Simulation summary

When an O atom (neighbours Ga at 1.83 Å (which has 4 O), In at 2.06 Å (5 O), In at 2.11 Å (5 O); 2.66 Å from the defect) at an O vacancy (charge +2; the missing O was bonded to 2 In and 1 Ga; nearest metals In at 2.3 Å, Ga at 2.6 Å, In at 2.8 Å, Zn at 3.0 Å and In at 3.8 Å) in amorphous In-Ga-Zn-O (In:Ga:Zn = 4:1:1) is calculated with LAK with a full core hole on r²SCAN geometries (remark: such values missed their lab check; a learned potential made the glass), the shift of the onset of the O K-edge absorption (relative to the same atom without the defect) is -0.22 eV and the shift of the centroid of the O K-edge absorption (relative to the same atom without the defect) is -0.20 eV.